DFT results

Crystal  Space group  System  Functional  Remark  Result
transition state for conversion of Ru(OH)2Cl2 and H2O into Ru(OH)3Cl and HCl by homogeneous vapor-phase protonolysis  -  via the spin-singlet route  ωB97X-D3(BJ)  -  distance between the Ru and Cl atoms of the bond being broken 2.46 angstrom; Mayer bond order (MBO) of the Ru–Cl bond being broken 0.59; distance between the H and O atoms of the bond being broken 1.23 angstrom; Mayer bond order (MBO) of the H–O bond being broken 0.38; incipient Ru–O bond distance 1.90 angstrom; forming-bond Ru-O Mayer BO 0.70
amorphous In-Ga oxide (In:Ga = 1:5)  -  Ga atom (bonded to 4 O at 1.79 to 1.91 Å) (the higher in coupling of 2 such), defect-free, quenched sample 3  r2SCAN with semicore states  such values missed their lab check; a learned potential made the glass  C_Q (e²qQ/h) of ⁷¹Ga 19.6 MHz
amorphous In-Ga-Zn oxide (In:Ga:Zn = 2:1:1)  -  O atom (bonded to 3 In; 3.60 Å from the defect) at an O vacancy holding two H (charge 0; as two H on metals; the missing O was bonded to 3 In; nearest metals In at 1.9 Å, In at 2.1 Å, In at 2.3 Å, In at 3.1 Å and Ga at 3.4 Å)  LAK on r2SCAN geometries  such values missed their lab check; a learned potential made the glass  ¹⁷O NMR quadrupolar coupling parameter C_Q 3.77 MHz
Ta4N3  I4/mmm  Mg(i) center, NaCl-derived structure with ordered structural vacancies  r²SCAN  not checked against measurements; the ideal crystal is unstable in this method  heat of solution of Mg from bulk magnesium 7.95 eV
single Re adatom on clean AlN(10-10)  -  -  transition-state theory on HSE06//r2SCAN+rVV10 with r2SCAN+rVV10's prefactor  the same calculation in r2SCAN+rVV10 missed its lab check on barriers; assumes that the spin changes freely along the path; functionals disagree on its spin  k_hop,2 per path, second-easiest direction (T = 25 °C) 9.7e-09 s⁻¹; k_hop,2 per path, second-easiest direction (T = 100 °C) 0.00019 s⁻¹; k_hop,2 per path, second-easiest direction (T = 250 °C) 14 s⁻¹; k_hop,2 per path, second-easiest direction (T = 400 °C) 7400 s⁻¹
gaseous Ga2(tBu)4(CH5N2)2 in the saturated vapor over solid Ga2(tBu)4(CH5N2)2 (CH5N2 has SMILES C[N-]N)  -  hypothetical molecular solid isotypic with the aluminum analogue, ordered approximant of a disordered crystal, P21/c, Z(primitive) = 2  PBE0-D4//rev-vdW-DF2  the same calculation in rev-vdW-DF2 missed its lab check on differences between like compounds; melting and decomposition are ignored; this method overstates metal-organics' vapor pressures, on average over tenfold  vapour-phase mole fraction at the temperature where the vapour pressure reaches 1 Torr 1
hydroxylated m-HfO2(001) slab with 7.6 bridge-bonded OH per nm² of surface  -  C atom (bonded to 3 H and O) of intact adsorbed MeOH, adsorbed at an areal density of 0.95/nm²  r2SCAN+rVV10  -  carbon–hydrogen bond length 1.09 angstrom; carbon–oxygen bond length 1.44 angstrom; z coordinate relative to the highest non-hydrogen atom of the slab without adsorbate 2.1 angstrom
bare Al(111)  -  band of the antisymmetric C-H stretch of CH3 bonded to C (4 modes per cell) at the reacting site after the step Ru(dmbd)(CO)3 → Ru(dmbd)(CO)2* + CO* (dmbd = 2,3-dimethylbutadiene), 1.1 nm² cell  r2SCAN+rVV10  such values missed their lab check in r2SCAN+rVV10; the product may have lower forms  harmonic wave number of the lowest-energy mode in the band 3057 cm^-1; harmonic wave number of the uppermost mode in the band 3116 cm^-1
Te-site-doped ZnTe (F-43m) with 2.8×10²⁰ Cl atoms per cm³ (1.56% of that sublattice)  -  periodic dopant array, charge state q = 0, cell fixed to the undoped r2SCAN+rVV10 lattice, no SOC  LAK on r2SCAN geometries  the same calculation in HSE06 missed its lab check  optical bandgap increase with EF raised rigidly in the undoped host bands to give the same electron count 0.435 eV; rigid-band conductivity effective mass of the pure host at the same free-electron density 0.234 m₀; bare plasma energy for the same number of electrons in the rigid bands of the undoped host 1.28 eV
a bilayer of α-In2Se3-type Al2Te3 (fourfold side down) on α-In2Se3-type Al2Te3 (fourfold side up) in AcBbA BaAcB stacking  -  sites lettered from the bottom, anions in capitals  rev-vdW-DF2 in Quantum ESPRESSO on VASP's geometries  not checked against measurements  potential step ΔV (upper minus lower vacuum) 0.3 mV
monoclinic zirconia  -  Ag(Zr) center, charge 0, spin 1/2, about C1 symmetry, nucleus: O with 3 Zr at 2.08 to 2.18 Å and 1 O at 2.36 Å, 2.36 Å from the atom with the most spin  PBEsol on HSE06 geometries  a lower, rearranged state exists  isotropic part of the ¹⁷O hyperfine tensor -25.3 MHz; anisotropic part b of the ¹⁷O hyperfine interaction (A∥ = a_iso + 2b) -36.8 MHz; CQ(¹⁷O) -3.46 MHz; Voronoi atomic spin population ρ 0.237 electrons
hexagonal La2O3  P-3m1  Ge on La's site next to interstitial O, charge 0, spin 1/2, about C1 symmetry, nucleus: O with 4 La at 2.31 to 2.62 Å, part of the defect, 5.65 Å from the atom with the most spin  HSE  this charge is never the stable one  isotropic part of the ¹⁷O hyperfine tensor 0.02 MHz; anisotropic part b of the ¹⁷O hyperfine interaction (A∥ = a_iso + 2b) -0.06 MHz; CQ(¹⁷O) -1.48 MHz; η 0.08; Voronoi atomic spin population ρ 0.000 electrons
alpha-quartz GeO2  P3121  Al on Ge's site next to F on O's site, charge +1, spin 1/2, about C1 symmetry, nucleus: Ge with 4 O at 1.73 to 1.74 Å, 3.54 Å from the atom with the most spin  r2SCAN on HSE06 geometries  HSE06, which gave the structure, may spread the hole too far  germanium-73 quadrupole coupling constant (QCC) -6.58 MHz; Voronoi atomic spin population ρ -0.002 electrons
hydroxylated α-cristobalite SiO2(101) with 4.9 single silanols per nm²  -  reaction O-H* + Ni(dmamp)2 → O-Ni(dmamp)* + Hdmamp (first ligand exchange; dmamp = 1-dimethylamino-2-methyl-2-propoxo), surface supercell of 1.63 nm²  transition-state theory on r2SCAN+rVV10  this method missed its lab check on barriers; a higher saddle may lie on the way; a lower path may exist; a spin crossing wasn't calculated; the products lie above the transition state  log10(k/s⁻¹) from the adsorbed state at 100 °C 7.6; log10(k/s⁻¹) from the adsorbed state at 200 °C 8.7; log10(k/s⁻¹) from the adsorbed state at 300 °C 9.5; log10(k/s⁻¹) from the adsorbed state at 400 °C 10.0
zinc oxide  -  (Ag(Zn)–Li(Zn)) defect complex, charge 0, spin 1, about Cs symmetry, nucleus: Zn with 4 O at 1.92 to 2.01 Å, 3.34 Å from the atom with the most spin, mean of 2 alike  HSE  -  Voronoi atomic spin population ρ 0.004 electrons; atomic s spin population ρs (PAW sphere) -0.002 electrons; atomic p spin population ρp (PAW sphere) -0.003 electrons; Nd↑ − Nd↓ in the atom's PAW sphere 0.009 electrons
Cu diffusing along the Rh(111)/TiN(111) CSL interface (Ti termination)  -  16:13 lattice match, 13.9° rotation, strains of -0.4% and -0.4% in TiN  GGA-PBEsol  the same calculation in r2SCAN missed its lab check; an idealized interface; metastable, as the host can rebuild around the defect  ΔE for moving the solute from its most stable bulk Rh site to the segregation site (negative = downhill) -0.19 eV